Crystal  System  Theory  Remark  Result
isolated neutral Al–V atom pair  lowest state found, referenced to the free atoms  scalar-relativistic ωB97M-V  not checked against measurements  potential energy of interaction with the atoms 1 Å apart 67.48 eV; potential energy of interaction with the atoms 1.1 Å apart 42.49 eV; potential energy of interaction with the atoms 1.2 Å apart 27.27 eV; potential energy of interaction with the atoms 1.3 Å apart 17.81 eV; potential energy of interaction with the atoms 1.4 Å apart 11.87 eV; potential energy of interaction with the atoms 1.5 Å apart 7.886 eV
an isolated pair of neutral V and Te atoms  lowest electronic state found, relative to the separate atoms  scalar-relativistic PBE0  not checked against measurements  potential energy of interaction with the atoms 1.3 Å apart 49.02 eV; potential energy of interaction with the atoms 1.4 Å apart 32.25 eV; potential energy of interaction with the atoms 1.5 Å apart 20.71 eV; potential energy of interaction with the atoms 1.6 Å apart 12.72 eV; potential energy of interaction with the atoms 1.8 Å apart 3.323 eV; potential energy of interaction with the atoms 2 Å apart -0.956 eV
isolated neutral Mn–Cu atom pair  lowest state found, referenced to the free atoms  scalar-relativistic CCSD(T)  not checked against measurements  potential energy of interaction with the atoms 1.6 Å apart 4.841 eV; potential energy of interaction with the atoms 1.8 Å apart 1.339 eV; potential energy of interaction with the atoms 2 Å apart -0.218 eV; potential energy of interaction with the atoms 2.2 Å apart -0.849 eV
an isolated pair of neutral Ga and W atoms  lowest electronic state found, relative to the separate atoms  scalar-relativistic LDA  not checked against measurements; lacks spin-orbit coupling, which matters here  potential energy of interaction with the atoms 1.6 Å apart 9.513 eV; potential energy of interaction with the atoms 1.8 Å apart 2.613 eV; potential energy of interaction with the atoms 2 Å apart -0.659 eV; potential energy of interaction with the atoms 2.2 Å apart -2.104 eV; potential energy of interaction with the atoms 2.4 Å apart -2.784 eV
isolated neutral Ar–Br atom pair  lowest state found, referenced to the free atoms  scalar-relativistic MP2  not checked against measurements  potential energy of interaction with the atoms 0.4 Å apart 2287.9 eV; potential energy of interaction with the atoms 0.45 Å apart 1677.5 eV; potential energy of interaction with the atoms 0.5 Å apart 1216.9 eV; potential energy of interaction with the atoms 0.6 Å apart 682.9 eV; potential energy of interaction with the atoms 0.7 Å apart 421.2 eV; potential energy of interaction with the atoms 0.8 Å apart 276.3 eV
isolated neutral Co–Tc atom pair  lowest state found, referenced to the free atoms  scalar-relativistic r²SCAN  not checked against measurements; r2SCAN's free Co atom has a configuration that isn't the lowest in CCSD(T); r2SCAN's free Tc atom has a configuration that isn't the lowest in CCSD(T)  potential energy of interaction with the atoms 1.5 Å apart 5.068 eV; potential energy of interaction with the atoms 1.6 Å apart 1.790 eV; potential energy of interaction with the atoms 1.8 Å apart -0.988 eV; potential energy of interaction with the atoms 2 Å apart -2.296 eV
isolated neutral Cu–Ga atom pair  lowest state found, referenced to the free atoms  scalar-relativistic MP2  not checked against measurements  potential energy of interaction with the atoms 0.8 Å apart 269.5 eV; potential energy of interaction with the atoms 1.1 Å apart 58.59 eV; potential energy of interaction with the atoms 1.2 Å apart 35.42 eV; potential energy of interaction with the atoms 1.3 Å apart 21.53 eV; potential energy of interaction with the atoms 1.4 Å apart 12.78 eV; potential energy of interaction with the atoms 1.5 Å apart 7.144 eV
isolated neutral Cu–Hf atom pair  lowest state found, referenced to the free atoms  scalar-relativistic LDA  not checked against measurements  potential energy of interaction with the atoms 0.35 Å apart 7421.8 eV; potential energy of interaction with the atoms 0.4 Å apart 4986.8 eV; potential energy of interaction with the atoms 0.45 Å apart 3467.3 eV; potential energy of interaction with the atoms 0.5 Å apart 2479.1 eV; potential energy of interaction with the atoms 0.6 Å apart 1324.0 eV; potential energy of interaction with the atoms 0.7 Å apart 716.1 eV
an isolated pair of neutral S and Nb atoms  lowest electronic state found, relative to the separate atoms  scalar-relativistic PBE0  not checked against measurements  potential energy of interaction with the atoms 1.1 Å apart 71.28 eV; potential energy of interaction with the atoms 1.2 Å apart 45.10 eV; potential energy of interaction with the atoms 1.3 Å apart 27.58 eV; potential energy of interaction with the atoms 1.4 Å apart 15.84 eV; potential energy of interaction with the atoms 1.5 Å apart 7.927 eV; potential energy of interaction with the atoms 1.6 Å apart 2.624 eV
an isolated pair of neutral Al and Rh atoms  lowest electronic state found, relative to the separate atoms  scalar-relativistic CCSD(T)  not checked against measurements  potential energy of interaction with the atoms 1.1 Å apart 57.86 eV; potential energy of interaction with the atoms 1.2 Å apart 34.68 eV; potential energy of interaction with the atoms 1.3 Å apart 20.30 eV; potential energy of interaction with the atoms 1.4 Å apart 11.31 eV; potential energy of interaction with the atoms 1.5 Å apart 5.618 eV; potential energy of interaction with the atoms 1.6 Å apart 1.999 eV
an isolated pair of neutral As and Ta atoms  lowest electronic state found, relative to the separate atoms  scalar-relativistic PBE0  not checked against measurements; lacks spin-orbit coupling, which matters here  potential energy of interaction with the atoms 1 Å apart 184.8 eV; potential energy of interaction with the atoms 1.1 Å apart 117.1 eV; potential energy of interaction with the atoms 1.2 Å apart 74.71 eV; potential energy of interaction with the atoms 1.3 Å apart 47.80 eV; potential energy of interaction with the atoms 1.4 Å apart 30.12 eV; potential energy of interaction with the atoms 1.5 Å apart 18.60 eV
isolated neutral N–Co atom pair  lowest state found, referenced to the free atoms  scalar-relativistic LDA  not checked against measurements  potential energy of interaction with the atoms 0.125 Å apart 9217.2 eV; potential energy of interaction with the atoms 0.15 Å apart 6682.4 eV; potential energy of interaction with the atoms 0.2 Å apart 3795.2 eV; potential energy of interaction with the atoms 0.25 Å apart 2334.3 eV; potential energy of interaction with the atoms 0.3 Å apart 1536.1 eV; potential energy of interaction with the atoms 0.35 Å apart 1065.2 eV
isolated neutral S–La atom pair  lowest state found, referenced to the free atoms  scalar-relativistic r²SCAN  not checked against measurements; r2SCAN's free La atom has a configuration that isn't the lowest in CCSD(T)  potential energy of interaction with the atoms 1 Å apart 159.7 eV; potential energy of interaction with the atoms 1.1 Å apart 108.1 eV; potential energy of interaction with the atoms 1.2 Å apart 71.61 eV; potential energy of interaction with the atoms 1.3 Å apart 46.46 eV; potential energy of interaction with the atoms 1.4 Å apart 29.58 eV; potential energy of interaction with the atoms 1.5 Å apart 17.87 eV
isolated neutral Ne–In atom pair  lowest state found, referenced to the free atoms  scalar-relativistic ωB97M-V  not checked against measurements  potential energy of interaction with the atoms 0.5 Å apart 973.6 eV; potential energy of interaction with the atoms 0.6 Å apart 550.1 eV; potential energy of interaction with the atoms 0.7 Å apart 329.7 eV; potential energy of interaction with the atoms 0.8 Å apart 208.2 eV; potential energy of interaction with the atoms 0.9 Å apart 136.2 eV; potential energy of interaction with the atoms 1 Å apart 88.78 eV
isolated neutral F–Re atom pair  lowest state found, referenced to the free atoms  scalar-relativistic r²SCAN  not checked against measurements; lacks spin-orbit coupling, which matters here  potential energy of interaction with the atoms 1.4 Å apart 2.710 eV; potential energy of interaction with the atoms 1.5 Å apart -1.027 eV; potential energy of interaction with the atoms 1.6 Å apart -3.090 eV
isolated neutral Ge–As atom pair  lowest state found, referenced to the free atoms  scalar-relativistic MP2  not checked against measurements  potential energy of interaction with the atoms 1.3 Å apart 26.22 eV; potential energy of interaction with the atoms 1.4 Å apart 15.60 eV; potential energy of interaction with the atoms 1.5 Å apart 8.548 eV; potential energy of interaction with the atoms 1.6 Å apart 3.898 eV; potential energy of interaction with the atoms 1.8 Å apart -0.968 eV; potential energy of interaction with the atoms 2 Å apart -2.592 eV
an isolated pair of neutral Li and Sr atoms  lowest electronic state found, relative to the separate atoms  scalar-relativistic r²SCAN  not checked against measurements  potential energy of interaction with the atoms 0.35 Å apart 733.1 eV; potential energy of interaction with the atoms 0.4 Å apart 537.1 eV; potential energy of interaction with the atoms 0.45 Å apart 397.3 eV; potential energy of interaction with the atoms 0.5 Å apart 298.0 eV; potential energy of interaction with the atoms 0.6 Å apart 176.6 eV; potential energy of interaction with the atoms 0.7 Å apart 112.3 eV
isolated neutral Te–Os atom pair  lowest state found, referenced to the free atoms  scalar-relativistic MP2  not checked against measurements; lacks spin-orbit coupling, which matters here  potential energy of interaction with the atoms 2 Å apart -0.696 eV; potential energy of interaction with the atoms 2.2 Å apart -2.789 eV
isolated neutral Nb–Ru atom pair  lowest state found, referenced to the free atoms  scalar-relativistic MP2  not checked against measurements; less sure, as one determinant describes the pair poorly  potential energy of interaction with the atoms 1.8 Å apart -4.641 eV; potential energy of interaction with the atoms 2 Å apart -5.516 eV
an isolated pair of neutral Sn and Os atoms  lowest electronic state found, relative to the separate atoms  scalar-relativistic Hartree-Fock  not checked against measurements  potential energy of interaction with the atoms 0.4 Å apart 8329.0 eV; potential energy of interaction with the atoms 0.45 Å apart 5770.4 eV; potential energy of interaction with the atoms 0.5 Å apart 4129.7 eV; potential energy of interaction with the atoms 0.6 Å apart 2268.6 eV; potential energy of interaction with the atoms 0.7 Å apart 1302.7 eV; potential energy of interaction with the atoms 0.8 Å apart 767.5 eV
an isolated pair of neutral N and Tl atoms  lowest electronic state found, relative to the separate atoms  scalar-relativistic ωB97M-V  not checked against measurements  potential energy of interaction with the atoms 0.2 Å apart 8916.0 eV; potential energy of interaction with the atoms 0.25 Å apart 5542.2 eV; potential energy of interaction with the atoms 0.3 Å apart 3609.4 eV; potential energy of interaction with the atoms 0.35 Å apart 2431.7 eV; potential energy of interaction with the atoms 0.4 Å apart 1701.4 eV; potential energy of interaction with the atoms 0.45 Å apart 1227.4 eV
an isolated pair of neutral Mg and Nb atoms  lowest electronic state found, relative to the separate atoms  scalar-relativistic PBE0  not checked against measurements  potential energy of interaction with the atoms 1.1 Å apart 65.90 eV; potential energy of interaction with the atoms 1.2 Å apart 44.34 eV; potential energy of interaction with the atoms 1.3 Å apart 29.86 eV; potential energy of interaction with the atoms 1.4 Å apart 20.43 eV; potential energy of interaction with the atoms 1.5 Å apart 14.20 eV; potential energy of interaction with the atoms 1.6 Å apart 10.01 eV
isolated neutral S–Zn atom pair  lowest state found, referenced to the free atoms  scalar-relativistic CCSD(T)  not checked against measurements  potential energy of interaction with the atoms 0.5 Å apart 932.9 eV; potential energy of interaction with the atoms 0.6 Å apart 521.6 eV; potential energy of interaction with the atoms 0.7 Å apart 288.4 eV; potential energy of interaction with the atoms 0.8 Å apart 166.5 eV; potential energy of interaction with the atoms 0.9 Å apart 101.0 eV; potential energy of interaction with the atoms 1 Å apart 63.64 eV
an isolated pair of neutral Be and Sb atoms  lowest electronic state found, relative to the separate atoms  scalar-relativistic r²SCAN  not checked against measurements  potential energy of interaction with the atoms 1.5 Å apart 6.018 eV; potential energy of interaction with the atoms 1.6 Å apart 3.447 eV; potential energy of interaction with the atoms 1.8 Å apart 0.465 eV; potential energy of interaction with the atoms 2 Å apart -0.728 eV; potential energy of interaction with the atoms 2.2 Å apart -1.162 eV